Simulation summary

Crystal  System  Functional  Result
isolated system of one neutral beryllium atom and one neutral xenon atom  lowest electronic state found  scalar-relativistic r2SCAN  E(next) − E(lowest) for the electron configurations found at R = 0.15 Å 0.65 eV; E(next) − E(lowest) for the electron configurations found at R = 0.2 Å 0.71 eV; E(next) − E(lowest) for the electron configurations found at R = 0.3 Å 0.93 eV; E(next) − E(lowest) for the electron configurations found at R = 0.35 Å 0.32 eV; E(next) − E(lowest) for the electron configurations found at R = 0.45 Å 0.06 eV; E(next) − E(lowest) for the electron configurations found at R = 0.5 Å 0.38 eV
isolated system of one neutral neon atom and one neutral germanium atom  lowest electronic state found  scalar-relativistic r2SCAN  E(next) − E(lowest) for the electron configurations found at R = 0.15 Å 0.92 eV; E(next) − E(lowest) for the electron configurations found at R = 0.45 Å 0.94 eV; E(next) − E(lowest) for the electron configurations found at R = 0.5 Å 0.54 eV; E(next) − E(lowest) for the electron configurations found at R = 0.6 Å 0.51 eV; E(next) − E(lowest) for the electron configurations found at R = 0.7 Å 0.12 eV; E(next) − E(lowest) for the electron configurations found at R = 2.2 Å 0.89 eV
isolated system of one neutral calcium atom and one neutral iron atom  lowest electronic state found  scalar-relativistic r2SCAN  E(next) − E(lowest) for the electron configurations found at R = 0.25 Å 0.50 eV; E(next) − E(lowest) for the electron configurations found at R = 0.45 Å 0.64 eV; E(next) − E(lowest) for the electron configurations found at R = 0.5 Å 0.14 eV; E(next) − E(lowest) for the electron configurations found at R = 1.3 Å 0.38 eV; E(next) − E(lowest) for the electron configurations found at R = 1.4 Å 0.26 eV; E(next) − E(lowest) for the electron configurations found at R = 1.5 Å 0.79 eV
isolated system of one neutral beryllium atom and one neutral rubidium atom  lowest electronic state found  scalar-relativistic r2SCAN  E(next) − E(lowest) for the electron configurations found at R = 1.5 Å 0.41 eV; E(next) − E(lowest) for the electron configurations found at R = 1.6 Å 0.36 eV; E(next) − E(lowest) for the electron configurations found at R = 1.8 Å 0.08 eV; E(next) − E(lowest) for the electron configurations found at R = 2 Å 0.33 eV; E(next) − E(lowest) for the electron configurations found at R = 2.2 Å 0.66 eV; E(next) − E(lowest) for the electron configurations found at R = 2.4 Å 0.35 eV
isolated system of one neutral strontium atom and one neutral lead atom  lowest electronic state found  scalar-relativistic r2SCAN  E(next) − E(lowest) for the electron configurations found at R = 1.5 Å 0.86 eV; E(next) − E(lowest) for the electron configurations found at R = 1.6 Å 0.75 eV; E(next) − E(lowest) for the electron configurations found at R = 1.8 Å 0.52 eV; E(next) − E(lowest) for the electron configurations found at R = 2 Å 0.20 eV; E(next) − E(lowest) for the electron configurations found at R = 2.2 Å 0.26 eV; E(next) − E(lowest) for the electron configurations found at R = 2.4 Å 0.02 eV
isolated system of one neutral cesium atom and one neutral hafnium atom  lowest electronic state found  scalar-relativistic r2SCAN  E(next) − E(lowest) for the electron configurations found at R = 0.5 Å 0.87 eV; E(next) − E(lowest) for the electron configurations found at R = 0.7 Å 0.44 eV; E(next) − E(lowest) for the electron configurations found at R = 0.8 Å 0.56 eV; E(next) − E(lowest) for the electron configurations found at R = 0.9 Å 0.28 eV; E(next) − E(lowest) for the electron configurations found at R = 1 Å 0.67 eV; E(next) − E(lowest) for the electron configurations found at R = 1.2 Å 0.32 eV
isolated system of one neutral silicon atom and one neutral rhenium atom  lowest electronic state found  scalar-relativistic r2SCAN  E(next) − E(lowest) for the electron configurations found at R = 1.3 Å 0.10 eV; E(next) − E(lowest) for the electron configurations found at R = 1.4 Å 0.21 eV; E(next) − E(lowest) for the electron configurations found at R = 1.5 Å 0.70 eV
an isolated pair of neutral P and Fe atoms  lowest electronic state found  scalar-relativistic r2SCAN  E(next) − E(lowest) for the electron configurations found at R = 1.2 Å 0.02 eV; E(next) − E(lowest) for the electron configurations found at R = 1.3 Å 0.12 eV; E(next) − E(lowest) for the electron configurations found at R = 1.4 Å 0.27 eV; E(next) − E(lowest) for the electron configurations found at R = 1.5 Å 0.23 eV; E(next) − E(lowest) for the electron configurations found at R = 1.6 Å 0.09 eV; E(next) − E(lowest) for the electron configurations found at R = 1.8 Å 0.10 eV